{"formula": "PtSnS4", "sg": "P2/m", "case": "freestanding sheet, 1L", "xc": "GGA-PBE", "electron affinity [eV]": 4.88}
{"formula": "alpha-SnO", "case": "freestanding sheet, thickness of 2 layers", "xc": "revPBE+D3(BJ)", "electron affinity [eV]": 3.37, "experiment": "SnO (P4/nmm): electron affinity = 3.8 eV (printed film about 4 nm thick, UPS)"}
{"formula": "alpha-LiSiNO", "case": "(100)-oriented surface, slab thickness = 7.8 Å", "xc": "rev-vdW-DF2", "electron affinity [eV]": 2.74}
{"formula": "GaInSe2", "case": "neutral In_Ga defect in a sheet, supercell of 32 atoms", "xc": "GGA-PBE", "electron affinity [eV]": 4.31}
{"formula": "In6TeSSe4", "sg": "Cm", "case": "freestanding sheet, thickness of 2 layers", "xc": "PBE+D3(BJ)", "remark": "doubtful", "electron affinity [eV]": 4.40}
{"formula": "AlSc3N4", "sg": "C2/m", "case": "(010)-oriented surface, slab thickness = 7.8 Å", "xc": "GGA-PBEsol", "electron affinity [eV]": 2.92}
{"formula": "GeSi2N4", "sg": "P21/m", "case": "(010)-oriented surface, slab thickness = 4.4 Å", "xc": "HSE06@PBE", "electron affinity [eV]": 4.86}
{"formula": "scheelite-type ReNaO4", "case": "(001)-oriented surface, slab thickness = 8.7 Å", "xc": "HSE06@PBE", "electron affinity [eV]": 4.02}
{"formula": "w-BN", "case": "(10-10)-oriented surface, slab thickness = 4.4 Å", "xc": "PW91", "electron affinity [eV]": 1.26, "experiment": "BN (cubic, F-43m): electron affinity = -0.3 eV"}
{"formula": "rutile HfO2", "sg": "P42/mnm", "case": "(110) surface, 13.8 Å film", "xc": "r²SCAN", "electron affinity [eV]": 3.39, "experiment": "HfO2 (phase not stated): electron affinity = 2.5 eV"}
{"formula": "MoW2S5Se", "sg": "Cm", "case": "freestanding sheet, 1L", "xc": "PBE+D3(BJ)", "remark": "doubtful", "electron affinity [eV]": 3.96}
{"formula": "HfTiO4", "sg": "P21212", "case": "(010) surface, 7.6 Å film", "xc": "vdW-DF-cx", "electron affinity [eV]": 3.73}
{"formula": "Ta2O5", "sg": "Pmmn", "case": "(010)-oriented surface, slab thickness = 19.5 Å", "xc": "GGA-PBE", "electron affinity [eV]": 4.59, "experiment": "Ta2O5 (phase not stated): electron affinity = 3.3 eV"}
{"formula": "Cd2SeTe", "sg": "P4/nmm", "case": "(100)-oriented surface, slab thickness = 8.3 Å", "xc": "r²SCAN", "electron affinity [eV]": 3.75}
{"formula": "HfZrO4", "sg": "Pmmn", "case": "(100) surface, 3.6 Å film", "xc": "GGA-PBE", "electron affinity [eV]": 2.59}
{"formula": "LaCl3", "case": "film with its surfaces parallel to the (0001) planes, approx. thickness 9 Å, F instead of the outermost Cl", "xc": "GGA-PBE", "electron affinity [eV]": 2.66}